First-principles data

1. beta-Si3N4 in P6_3/m, O substituting for N neighboring O substituting for N (O_{N}–O_{N}), charge 0, on the N site with 3 Si at 1.73 to 1.74 Å: DFT-r2SCAN (remark: such values missed their lab check) initial-state N 1s core-level binding energy shift relative to the pristine crystal for an atom 4.6 Å from the defect center -0.27 eV